Simulation summary

monoclinic Ca2ZnNAs (P21/m) by r²SCAN → hole mass (harmonic mean over directions) 0.246 m_e
tetragonal Ba2Cd (I4/mmm), indium atom occupying a cadmium lattice site (In_Cd), 1 out of 9 by r²SCAN → lattice constant a 4.290 Å, lattice constant c 15.48 Å, mean distance from the doped site to its 8 nearest neighbours 3.624 Å, change in volume per atom 0.279 %